Pm-3m VRh3(100) on Fm-3m TiN(100) by r2SCAN+rVV10 → work of separation 3.04 J/m², minimum interfacial distance 2.04 angstrom, ΔΦ (VRh3 relative to TiN) 2.20 eV
film of Ti4O5(001) on Mo(100), coincidence cell 2 by r2SCAN+rVV10 → work of separation 3.37 J/m², minimum interfacial distance 2.14 angstrom, ΔΦ (Ti4O5 relative to Mo) -1.99 eV
P42/nmc HfO2(101) on Pmc21 AlInN2(010) [wurtzite (10-10)], fit 2 by r2SCAN+rVV10 → work of separation 1.61 J/m², minimum interfacial distance 2.14 angstrom, interface dipole potential 0.749 eV
film of PrCd(100) on KN3(001) by r2SCAN+rVV10 (remark: this method failed a lab check: work of separation) → work of separation 1.60 J/m²
film of RbF(100) on AlInP2(001) [zincblende (100)] by r2SCAN+rVV10 → work of separation 0.566 J/m², minimum interfacial distance 2.27 angstrom, interface dipole potential -2.05 eV
film of CaF2(111) on KLuS2(0001) by r2SCAN+rVV10 → work of separation 0.265 J/m², minimum interfacial distance 2.84 angstrom, interface dipole potential 0.627 eV
film of Cs2PtC2(11-20) on TeO3(01-12) by r2SCAN+rVV10 → work of separation 1.53 J/m², minimum interfacial distance 1.95 angstrom, interface dipole potential -5.13 eV
R-3m CuInO2(01-12) on P42/mnm SnO2(100) by r2SCAN+rVV10 → work of separation 1.55 J/m², minimum interfacial distance 1.86 angstrom, interface dipole potential -1.63 eV
film of NaBr(100) on Ge(100), coincidence cell 4 by r2SCAN+rVV10 → work of separation 0.308 J/m², minimum interfacial distance 2.90 angstrom, interface dipole potential -1.03 eV
film of SiO2(001) [P41212] on GaGeTe(0001) by r2SCAN+rVV10 → work of separation 0.506 J/m², minimum interfacial distance 2.48 angstrom, interface dipole potential 2.83 eV
film of SrS(100) on Si(110), coincidence cell 2 by r2SCAN+rVV10 → work of separation 0.619 J/m², minimum interfacial distance 2.26 angstrom, interface dipole potential -2.33 eV
film of K3Sb(0001) on 4H SiC(10-10), coincidence cell 3 by r2SCAN+rVV10 → work of separation 1.17 J/m², minimum interfacial distance 2.77 angstrom, interface dipole potential -3.98 eV
film of Y2C(0001) on NbP(101) by r2SCAN+rVV10 → work of separation 3.84 J/m², minimum interfacial distance 2.64 angstrom, ΔΦ (Y2C relative to NbP) -1.49 eV
Rh(111) on NbN(001) (rock salt structure) by r2SCAN+rVV10 → work of separation 3.61 J/m², interfacial work of adhesion (bounded above by 2γ of the metal) 3.61 J/m², contact angle 69.3 °, interlayer distance at the interface 2.15 angstrom
film of tetragonal MoO2(100) on hexagonal MoS2(0001) by r2SCAN+rVV10 (remark: this method failed a lab check: work of separation) → work of separation 0.289 J/m²
Y2SiO5(−111)–Pt(111) interface by r2SCAN+rVV10 (remark: this method failed a lab check: a work of adhesion's change between two substrates) → work of separation 1.21 J/m², interfacial work of adhesion (bounded above by 2γ of the metal) 1.21 J/m², contact angle 115 °